Crystal	Symmetry	Functional	Remark	Energy of mixing from Y2ZnIn and Lu2ZnIn in the P4/mmm structure [meV/atom]
YLuZnIn	I4/mmm	rev-vdW-DF2	doubtful: it includes the strain energy of another functional's geometry	-1.753